Calculated properties

Calculations on SrFeIrP$_{2}$ [I$\bar{4}$m2] with r²SCAN yield a states at the Fermi level of 0.75 per eV per atom.
With HSE, we obtain for GaV$_{2}$O$_{5}$ [C2/c] a sizes of the largest moments within atomic spheres (V) of 1.46 μB.
With r²SCAN, we obtain for Pd2HfSb [P4/mmm] a states at Fermi level with spin-orbit coupling of 0.28 per eV per atom.
Calculations on LaFe$_{5}$P$_{3}$ [Cmcm] with r²SCAN yield a states at the Fermi level of 0.51 per eV per atom.
With r²SCAN, we obtain for Zr4RuCu3 [P4/mmm] a colour CIELAB (L*) of 77, a colour CIELAB (a*) of 3, a colour CIELAB (b*) of 9 and a colour CIELAB (C*) of 9.
Calculations on Ni$_{4}$RhZn$_{5}$ [P4/mmm] with r²SCAN yield a width of hyperbolic range of 0.00 eV and a mean interband ε2 from 800 to 2500 nm of 33.
With r²SCAN, we obtain for Ba$_{2}$ZnGe$_{3}$ [Fmmm] a plasma frequency of 3.00 eV, a rms Fermi velocity of 4.46 ×10⁵ m/s, a resistivity times mean free path of 27.8 ×10⁻¹⁶ Ω m², a lowest plasma frequency of 1.33 eV, a highest plasma frequency of 3.75 eV and a resistivity times mean free path along best axis of 18.7 ×10⁻¹⁶ Ω m².
With r²SCAN, we obtain for Hf$_{3}$Zn$_{4}$Al$_{2}$ [C2/m] a mean Bader basin volume (Hf) of 16.0 Å³, a mean Bader basin volume (Zn) of 18.7 Å³ and a mean Bader basin volume (Al) of 14.2 Å³.